{"formula": "hydrogen-passivated silicon (001) 2×1 surface at +1.5% strain parallel to the surface", "case": "reaction GeH4(g) + H* → GeH3* + H2(g) (exchange with a surface group; the molecule's Ge atom gives one of its own H atoms to the leaving group, and takes the surface's) at a surface Si atom, 2.44 nm² surface cell", "xc": "r2SCAN+rVV10", "length of the newly formed Ge-Si bond in the product [Å]": 2.37, "length of the newly formed Ge-H bond in the product [Å]": 1.53}